Calculated properties

Formula, Space group, Theory, Direct-transition absorption onset at α = 1 × 10⁴ cm⁻¹ [eV], Theoretical excess of the optical onset over the energy gap [eV], Direct-transition absorption onset at α = 10 × 10⁴ cm⁻¹ [eV], α_direct at λ = 589 nm [per μm], Ideal solar cell efficiency for a 0.5 μm thick absorber with direct absorption only [%]
monoclinic Tl2UI4F2, C2/m, r2SCAN+U shifted to the HSE06 gap, 3.89, 0.73, 4.53, 0.00, 0.4
PbGaF5, C2/c, r2SCAN shifted to the HSE06 gap, 6.61, 0.35, 6.79, 0.00, 0.0
trigonal RbLaMgCl6, P-31c, r2SCAN+rVV10 shifted to the HSE06 gap, 6.57, 0.03, 6.67, 0.00, 0.0
monoclinic C12H8Cl2MnN4, P2_1/c, r2SCAN+rVV10 shifted to the HSE06 gap, 3.21, 0.00, 5.64, 0.00, 2.2